First-principles data

When beryllium selenide (BeSe) (space group F-43m) (in tension along [110], other stresses relaxed) is calculated with HSE06 on r2SCAN geometries (remark: on a coarse k-mesh that may miss the band edges), the bandgap at the r2SCAN peak stress is 2.12 eV.